crystal	symmetry	system	functional	remark	result
M'-yttrium tantalate	-	-	MGGAC	-	hole mass (harmonic mean over directions) 1.990 m_e
C34H44	P-1	at 1 GPa	BEEF-vdW	-	hole mass (harmonic mean over directions) 6.705 m_e
LiNbO3-type zinc metastannate	R3c	-	r2SCAN	-	hole mass (harmonic mean over directions) 2.288 m_e
Zn<sub>2</sub>Si<sub>2</sub>As<sub>3</sub>Sb	C2	-	PBEsol	-	hole mass (harmonic mean over directions) 0.119 m_e; shear modulus (Hill average) 40.30 GPa; Young's modulus (Hill average) 101.4 GPa; Poisson's ratio (Hill average) 0.258; longitudinal speed of sound in a polycrystal 5.035 km/s
In<sub>5</sub>GaAlN<sub>7</sub>	R3m	-1.5% uniaxial strain along [0001], other dimensions held	PBEsol	doubtful	hole mass (harmonic mean over directions) 0.657 m_e
MgCdHgTe<sub>3</sub>	C222<sub>1</sub>	-	PBEsol	-	hole mass (harmonic mean over directions) 0.161 m_e; shear modulus (Hill average) 13.09 GPa; Young's modulus (Hill average) 35.37 GPa; Poisson's ratio (Hill average) 0.351; longitudinal speed of sound in a polycrystal 3.125 km/s
CdI2-type nickel dioxide	-	-0.8% uniaxial strain along [1-100]	rVV10	doubtful: it relaxed to a cell whose proportions differ from the given one's by over 8%	hole mass (harmonic mean over directions) 3.199 m_e; energy relative to the unstrained cell 0.622 meV/atom; uniaxial stress, positive in tension -2.493 GPa
SrMg<sub>2</sub>P<sub>2</sub>	I4/mmm	-	LDA	-	hole mass (harmonic mean over directions) 0.486 m_e
Rb4O8ICl3	Imm2	-	PBEsol	-	hole mass (harmonic mean over directions) 1.691 m_e
methane	I-43m	at 1 GPa	r²SCAN+D3(BJ)	doubtful: two programs disagree under rVV10	hole mass (harmonic mean over directions) 1.645 m_e
InGaAlN<sub>3</sub>	I4mm	-	r²SCAN-L	-	hole mass (harmonic mean over directions) 0.749 m_e
C<sub>32</sub>H<sub>30</sub>O<sub>8</sub>S<sub>2</sub>	P-1	at 0.5 GPa	rVV10	-	hole mass (harmonic mean over directions) 5.256 m_e
Sr<sub>4</sub>TaNbO<sub>9</sub>	P3c1	-	r2SCAN	doubtful	hole mass (harmonic mean over directions) 5.200 m_e
In<sub>3</sub>Al<sub>2</sub>B<sub>3</sub>P<sub>8</sub>	P222	+2% biaxial strain in the (010) plane	MS-B86bl	-	hole mass (harmonic mean over directions) 0.276 m_e; energy relative to the unstrained cell 7.276 meV/atom; mean in-plane stress, positive in tension 3.103 GPa
Sr<sub>2</sub>TeSe	P4/mmm	-	PBEsol	-	hole mass (harmonic mean over directions) 0.230 m_e
Cs<sub>3</sub>Li<sub>3</sub>As<sub>2</sub>	R-3m	-	rMGGAC	-	hole mass (harmonic mean over directions) 2.041 m_e
BeCd<sub>3</sub>TeSe<sub>3</sub>	R3m	-	LDA	-	hole mass (harmonic mean over directions) 0.275 m_e
CuBS<sub>2</sub>	P2<sub>1</sub>	-0.75% uniaxial strain along [001]	v2-sregTM	-	hole mass (harmonic mean over directions) 1.522 m_e
2H delafossite YCuO<sub>2</sub>	-	-4.5% biaxial strain in the (0001) plane	LDA (VWN)	doubtful	hole mass (harmonic mean over directions) 1.601 m_e
Rb<sub>2</sub>AgAuCl<sub>5</sub>F	Fmm2	-	PBEsol	-	hole mass (harmonic mean over directions) 0.400 m_e
C<sub>2</sub>H<sub>6</sub>Hg	P2<sub>1</sub>/c	+1.12% shear strain between [001] and [010]	vdW-DF2	doubtful	hole mass (harmonic mean over directions) 2.228 m_e
KBa2O6I	R-3	-	PBEsol	-	hole mass (harmonic mean over directions) 2.276 m_e; median energy of the optical transitions 8.934 eV
Ga3AlP2SbAs	P1	at 1 GPa	PBEsol	doubtful: the gap is so narrow that the bands may be inverted	hole mass (harmonic mean over directions) 0.143 m_e
HgN<sub>2</sub>	C2/m	-	LDA	-	hole mass (harmonic mean over directions) 0.478 m_e
germanium disulfide	I-42d	+2% biaxial strain in the (100) plane, other dimensions held	GLLB-SC	doubtful	hole mass (harmonic mean over directions) 0.797 m_e
KMgBiI<sub>6</sub>	P312	-	PBEsol+D3(BJ)	-	hole mass (harmonic mean over directions) 2.481 m_e
gallium(III) sulfide	Cm	+1.6% uniaxial strain along [001], other dimensions held	r2SCAN	doubtful	hole mass (harmonic mean over directions) 1.120 m_e
Pb<sub>2</sub>MgZnS<sub>4</sub>	Pm	-	WC	-	hole mass (harmonic mean over directions) 0.883 m_e
C<sub>2</sub>N<sub>2</sub>O<sub>2</sub>Se	Pnma	at 1 GPa	HSE06+D3(BJ)	doubtful	hole mass (harmonic mean over directions) 4.694 m_e
CsInTe<sub>2</sub>	Ama2	-	TPSS	-	hole mass (harmonic mean over directions) 0.630 m_e
IrYF<sub>6</sub>	R-3	-	mBEEF	doubtful	hole mass (harmonic mean over directions) 4.811 m_e
Ti<sub>2</sub>Au<sub>2</sub>AlTl	P-4m2	-	r2SCAN	-	hole mass (harmonic mean over directions) 0.928 m_e; shear modulus (Hill average) 47.72 GPa; Young's modulus (Hill average) 126.5 GPa; elastic constant C11 195.1 GPa; elastic constant C12 70.67 GPa